Computed values

DD-r²SCANH gives Al4GaP4As (space group I-4, No. 82) a calculated band gap of 2.42 eV. r²SCAN+rVV10 predicts that Al5Co2Ta (space group I4/mmm, No. 139) has a density of states N(E) averaged over approximately EF ± 0.2 eV of 0.155 states/eV per atom. rVV10 gives LaRuZn4 (space group F-43m) (remark: without LO-TO splitting) an ω_max(Γ) of 250 cm^-1. rMS-RPBEl predicts that GaSb3S3Te3 (space group Pm, No. 6) (remark: doubtful: it includes the strain energy of another functional's geometry) has a formation energy of -0.11 eV per atom.